PET-MAD-S 1.6 (machine-learned potential) predicts that PbHg2Zn3Se6 (Pmm2) has a V/N of 27.4 A^3/atom.